DFT results

Sc₂S [P6₃/mmc] by DFT (r2SCAN) (remark: the magnetic order is undecided) => maximum local moment m_max 0.32 μB, μ0M 0.27 T, magnitude of the spin polarization at the Fermi level 54 %, E(lowest non-FM order) − E(FM) 4 meV per magnetic atom
PbSr₃O₄ [Pmn2₁] by DFT (r2SCAN) => bulk modulus B 83 GPa
Ir₁₃Mn₄Nd₂ [R3m] by DFT (r2SCAN) => G 101 GPa, elastic modulus 263 GPa
Sr₃Cs₂Cl₈ [C2/m], Ni interstitial (Niᵢ) by r²SCAN+rVV10 => volume change on inserting one Ni atom -195.8 Å³, change in total magnetic moment of the cell on adding one Ni atom 0.00 μB
Nb₈Co₈HgSr₁₅O₄₈ [I-4] by r²SCAN+U => density 6.21 g cm⁻³, energy above the lowest-energy combination of other phases 19 meV atom⁻¹
Fe6CoGe [R-3m], (11-20) surface, slab: large by RPBE => ΔE_H (RPBE) -0.61 eV, RPBE adsorption energy of CH₃ 0.56 eV, relative adsorption energy Ead(H) − Ead(CH₃) at the RPBE level -1.18 eV
Co₄Fe₃ [I4/mmm] by DFT (r2SCAN) => average energy of a set of vacancies 1.98 eV
TiPrN₂(001) slab [Pmmn] by DFT (r2SCAN) (remark: on (001), with the saddle 0.48 eV below the gas) => Ea(NH₃(g) dissociative adsorption, r2SCAN) 0.00 eV
SrTl₄Cl₆ [R-3c] by r²SCAN+rVV10 => magnetic moment per atom 0.0 μ_B/atom
scandium borate(31-1) slab [C2/c] by DFT (r2SCAN) => surface formation energy 0.9 J/m2
Sc₅Sb₄Se(001) slab [I4/m] by r²SCAN+rVV10 => surface formation energy 0.7 J/m2
IrCaBa₂O₆(331) slab [Fm-3m] by DFT (r2SCAN) => surface formation energy 1.2 J/m2